a-InGaZnO (In:Ga:Zn = 10:1:1), O atom (bonded to 2 In and 1 Ga; 3.34 Å from the defect) at an O vacancy (charge +2; the missing O was bonded to 2 In and 1 Zn; nearest metals In at 2.4 Å, Zn at 2.5 Å, In at 2.6 Å, In at 3.3 Å and In at 3.6 Å) by HSE06 on r2SCAN geometries (remark: such values missed their lab check; a learned potential made the glass; the structure isn't a minimum in HSE06; includes a lasting rearrangement of the glass) → nuclear quadrupole coupling constant C_Q of ¹⁷O 5.01 MHz
the reaction SiH3CH3* → CH3* + SiH3* on Si-terminated Mo3Si(110) precovered with 8.9 Cl per nm², 1.35 nm² cell by harmonic transition-state theory on r2SCAN+rVV10//rev-vdW-DF2 (remark: the same calculation in rev-vdW-DF2 missed its lab check on clean surfaces' barriers; the layer rearranges into a higher form than its reference, and a lower one may exist) → lg(k_fwd/s⁻¹) at 200 °C -22.9, lg(k_fwd/s⁻¹) at 300 °C -17.3, lg(k_fwd/s⁻¹) at 400 °C -13.4, lg(k_rev/s⁻¹) at 300 °C, site-normalised, unit coverages -0.3, log10(reaction probability per collision from the gas) at 300 °C, site blocking by the layer ignored -29.7